{"formula": "Al₃GaRh₄", "sg": "P4/mmm, #123", "case": "Ru(Rh), 1-in-16 replacement", "xc": "PBEsol", "substitution energy E_sub [eV]": 0.3}
{"formula": "Al₄NiCo₂Ir", "sg": "R3̄m, #166", "case": "Zn(Al) (next to 6 Al, 4 Co, 3 Ir and 1 Ni), 1-in-16 replacement", "xc": "SOGGA", "remark": "doubtful: it includes the strain energy of another functional's geometry", "substitution energy E_sub [eV]": 1.2}
{"formula": "BaScO3", "sg": "Pm-3m", "case": "In substituting for Sc, 1 in 8", "xc": "r2SCAN", "substitution energy E_sub [eV]": 5.2}
{"formula": "A15 SnMo₃", "case": "In(Sn), 1-in-8 replacement", "xc": "HSE06", "substitution energy E_sub [eV]": 0.4}
{"formula": "TiSi₂", "sg": "C2/c, #15", "case": "Pd(Si) (12-fold site), 1-in-20 replacement", "xc": "WC", "remark": "doubtful: it includes the strain energy of another functional's geometry", "substitution energy E_sub [eV]": 0.2}
{"formula": "MgHgSi2As4", "sg": "I-4", "case": "Ga substituting for Si (site 2 of 2), 1 in 16", "xc": "r2SCAN", "substitution energy E_sub [eV]": 0.3}
{"formula": "2H-YCuO2", "sg": "P63/mmc", "case": "Re substituting for Y, 1 in 8", "xc": "PET-OMat-S (machine-learned potential)", "substitution energy E_sub [eV]": 8.0}
{"formula": "Zn₅Cd₂S₇", "sg": "R3m, #160", "case": "I(S) (site 5 of 7), 1-in-21 replacement", "xc": "vdW-DF-C09", "remark": "doubtful: it includes the strain energy of another functional's geometry", "substitution energy E_sub [eV]": 2.2}
{"formula": "Ba2AlTe4", "sg": "P21/m", "case": "Br substituting for Te (site 1 of 3), 1 in 16", "xc": "HSE06", "remark": "doubtful", "substitution energy E_sub [eV]": -0.7}
{"formula": "SnCoCu₂Se₄", "sg": "I4̄2m, #121", "case": "Ge(Sn), 1-in-4 replacement", "xc": "HSE06", "substitution energy E_sub [eV]": 0.3}
{"formula": "Al₅Rh₂", "sg": "P6₃/mmc, #194", "case": "Mg(Rh) (12-fold site), 1-in-8 replacement", "xc": "PET-OMat-S (machine-learned potential)", "substitution energy E_sub [eV]": 3.4}
{"formula": "Ag3SiTe4", "sg": "I-42m", "case": "Al substituting for Si, 1 in 5", "xc": "r2SCAN+SOC", "remark": "doubtful: it includes the strain energy of another functional's geometry", "substitution energy E_sub [eV]": -0.8}
{"formula": "hexagonal CdLiBO₃", "case": "Ga(Cd), 1-in-6 replacement", "xc": "r2SCAN", "substitution energy E_sub [eV]": 0.7}
{"formula": "Sc₈Si₃Te₄Se", "sg": "R3̄m, #166", "case": "Mo(Sc) (next to 3 Si and 3 Te), 1-in-16 replacement", "xc": "r2SCAN+SOC", "remark": "doubtful: it includes the strain energy of another functional's geometry", "substitution energy E_sub [eV]": 3.0}
{"formula": "TiBaO₃", "sg": "P2₁/m, #11", "case": "Sc(Ba), 1-in-6 replacement", "xc": "BEEF-vdW", "remark": "doubtful: it includes the strain energy of another functional's geometry", "substitution energy E_sub [eV]": 0.5}
{"formula": "Ga₇P₄Sb₃", "sg": "Cm, #8", "case": "Si(Sb) (site 1 of 3), 1-in-9 replacement", "xc": "HSE06", "remark": "doubtful: it includes the strain energy of another functional's geometry", "substitution energy E_sub [eV]": 0.5}